Computed values

[ωB97M-V/SMD//B3LYP-D4] second transition state for In–As bond cleavage in In(OH)2(H2O)-AsH2 (InAs cluster model) by HF in aqueous solution, no further explicit waters, etchant at 1 mol/L, a path on which the metal first binds the new group; at this point: In-F forms and H transfer: In-As Wiberg bond order (bond to the leaving group) = 0.64, intrinsic atomic orbital charge on the central In = 1.49 e, intrinsic atomic orbital charge on the leaving As = 0.35 e, In-F Wiberg bond order (forming bond) = 0.12